Simulation summary

At the transition-state theory on rev-vdW-DF2//r²SCAN+rVV10 level, the reaction O-[C3H9Si]* + Y(MeCp)3 → O-Y(MeCp)2* + [C3H9Si]MeCp (Y(MeCp)3 = tris(methylcyclopentadienyl)yttrium) at a full inhibitor layer of (dimethylamino)trimethylsilane (bound by SiMe3(NMe2) + H* → SiC3H9* + C2H7N; 2.5 per nm²), less one molecule per cell, on amorphous HfO2 with 6.7 OH per nm² (1.19 nm² cell, gas at 10 Pa) (remark: not checked against measurements; a higher saddle may lie on the way; a spectator ligand has slipped on or left its metal; one patch of a glass that a learned potential made; with estimated vibrations) shows a log10 of the net rate per site in s⁻¹, ignoring competing reactions (150 °C) of -34.5, a log10 of the net rate per site in s⁻¹, ignoring competing reactions (250 °C) of -28.6 and a log10 of the net rate per site in s⁻¹, ignoring competing reactions (350 °C) of -24.6.

According to transition-state theory on rev-vdW-DF2//r²SCAN+rVV10, the reaction O-H* + Ni(dmap)2 → O-Ni(dmap)* + Hdmap (Ni(dmap)2 = bis(1-dimethylamino-2-propoxo)nickel) at a full inhibitor layer of (dimethylamino)trimethylsilane (bound by SiMe3(NMe2) + H* → SiC3H9* + C2H7N; 0.7 per nm²) on methylated amorphous SiO2 with 2.8 Si-CH3/nm² and 1.4 OH/nm² (model of SiOCH) (1.45 nm² cell, gas at 10 Pa) (remark: not checked against measurements; one patch of a glass that a learned potential made; the slab may have a lower form; with estimated vibrations) has a Arrhenius activation energy of desorption of the gaseous product (250 °C) of 0.98 eV and a log10 of the rate constant of desorption of the gaseous product in s⁻¹ (250 °C) of 10.0.

At the transition-state theory on r²SCAN+rVV10 level, the reaction C4H9S* → C4H8 + SH* at a full inhibitor layer of butanethiol (bound by BuSH + OH* → C4H9S* + H2O; 5.5 per nm²) on hydroxylated wurtzite ZnO(0001), with 5.6 bridging OH per nm² (1.44 nm² cell) (remark: this method missed its lab check on layers' densities and losses; the polar slab has an unscreened field) shows a log10 of the net rate per site in s⁻¹, ignoring competing reactions (150 °C) of -17.6, a log10 of the net rate per site in s⁻¹, ignoring competing reactions (250 °C) of -11.6, a log10 of the net rate per site in s⁻¹, ignoring competing reactions (350 °C) of -7.4 and a log10 of the net rate per site in s⁻¹, ignoring competing reactions (450 °C) of -4.4.

At the transition-state theory on optB88-vdW//r²SCAN+rVV10 level, the reaction Co(CO)3(NO) → O* + C3CoNO3* on clean TiN(100) (1.16 nm² cell, gas at 10 Pa) (remark: r2SCAN+rVV10 missed its lab check on sticking probabilities; its electronic state is in doubt; other bonds change too) shows a log10 of the reverse rate constant in s⁻¹ (250 °C) of 0.0 and a log10 of the reaction probability per collision (250 °C) of 0.0.

At the rev-vdW-DF2//r²SCAN+rVV10 level, the reaction HfCp(NMe2)3 → Hf(NMe2)3* + C5H5* (HfCp(NMe2)3 = (cyclopentadienyl)tris(dimethylamido)hafnium) on bare copper(100) (1.01 nm² cell) (remark: r2SCAN+rVV10 missed its lab check on barriers; a higher saddle may lie on the way) shows a transition-state energy (relative to the separated reactants) of -0.35 eV.

According to optB88-vdW//r²SCAN+rVV10, the reaction HfCp(NMe2)3 → C11H22HfN3* + H* (by C-H scission; HfCp(NMe2)3 = (cyclopentadienyl)tris(dimethylamido)hafnium) at a full inhibitor layer of (dimethylamino)dimethyl(octyl)silane (bound by SiMe2(nOct)(NMe2) → SiC12H28N* + ½ H2; 1.9 per nm²), less one molecule per cell, on bare Ru(0001) (1.57 nm² cell) (remark: not checked against measurements; the reference layer relaxed to a lower form) has a transition-state energy (relative to the separated reactants) of -0.28 eV, an activation barrier (from the adsorbed state) of 1.09 eV, a shift of the transition-state energy by the inhibitor (inhibited less uninhibited surface, each at its best site) of 1.89 eV and a reaction energy (from the separated reactants to the adsorbed products) of -0.93 eV.

According to transition-state theory on r²SCAN+rVV10, dimethylbis(methylcyclopentadienyl)hafnium adsorbed on a full inhibitor layer of acetic acid (bound by AcOH → C2H3O2* + ½ H2; 7.4 per nm²) on bare tungsten(110) (1.48 nm² cell, gas at 10 Pa) (remark: not checked against measurements; with estimated vibrations) has a log10 of the equilibrium fractional coverage by the intact molecule, ignoring reactions (250 °C) of -10.8.

At the transition-state theory on optB88-vdW//r²SCAN+rVV10 level, the reaction [C6H5O]* + Hf(NMe2)4 → NMe2* + [C6H5O]Hf(NMe2)3 (Hf(NMe2)4 = tetrakis(dimethylamido)hafnium) at a full inhibitor layer of phenol (bound by phenol → C6H5O* + H*; 1.7 per nm²), less one molecule per cell, on amorphous Si3N4 with 4.3 NH2 and 4.3 NH per nm² (1.16 nm² cell, gas at 10 Pa) (remark: not checked against measurements; from a constrained structure, not a true saddle; its edge-sharing tetrahedra may be unusually reactive; one patch of a glass that a learned potential made; the slab has a lower form; with estimated vibrations) shows a log10 of the net rate per site in s⁻¹, ignoring competing reactions (150 °C) of -5.9, a log10 of the net rate per site in s⁻¹, ignoring competing reactions (250 °C) of -5.9 and a log10 of the net rate per site in s⁻¹, ignoring competing reactions (350 °C) of -5.9.

According to r²SCAN+rVV10, the reaction Mo(C6H6)2 → C12H11Mo* + H* (by C-H scission) on wurtzite CoO(0001) with 5.7 bridging OH per nm² (a model of native cobalt oxide) (1.40 nm² cell) has a length of the new H-O bond in the product of 0.98 Å and a length of the new C-Co bond in the product of 1.94 Å.

At the optB88-vdW//r²SCAN+rVV10 level, tetrakis(dimethylamido)hafnium adsorbed on a full inhibitor layer of (dimethylamino)trimethylsilane (bound by SiMe3(NMe2) + H* → SiC3H9* + C2H7N; 3.4 per nm²) on (2×1)-reconstructed Si(100) with each dimer capped by one OH and one H (OH groups all on the same side of the row) (1.18 nm² cell) (remark: not checked against measurements) shows a molecular adsorption energy (negative if bound) of -0.80 eV.

According to transition-state theory on r²SCAN+rVV10, the reaction [C8H18O3P]* + Mo(CO)6 → [C8H18O3P]Mo(CO)5* + CO at a full inhibitor layer of octylphosphonic acid (bound by OctPO3H2 → PC8H18O3* + ½ H2; 5.9 per nm²) on bare Mo(110) (1.54 nm² cell, gas at 10 Pa) (remark: not checked against measurements; from a constrained structure, not a true saddle; with estimated vibrations) has a Arrhenius activation energy of the reaction from the adsorbed state (250 °C) of 11.64 eV, a log10 of the prefactor of the reaction from the adsorbed state in s⁻¹ (250 °C) of 9.0, a log10 of the rate constant of the reaction from the adsorbed state in s⁻¹ (250 °C) of -103.1 and a log10 of the reaction probability per collision (250 °C) of -117.0.